DFT results

According to r2SCAN, the Σ75 (7-51)[11-2] symmetric tilt grain boundary in CsCl-type NiAl (remark: may depend on the cell's size) has a radius of the largest empty sphere, measured to the nearest atom center of 2.08 Å.

According to r2SCAN, Σ3 (112)[11̄0] symmetric tilt grain boundary in fcc Cu has a radius of the largest empty sphere, measured to the nearest atom center of 1.91 Å.

According to r2SCAN, the (314̄2) twin boundary in TaN of WC structure type (remark: a lower structure may exist) has a radius of the largest empty sphere, measured to the nearest atom center of 2.12 Å.

According to r2SCAN, the Σ53 (950)[001] symmetric tilt grain boundary in bcc W has a radius of the largest empty sphere, measured to the nearest atom center of 2.13 Å.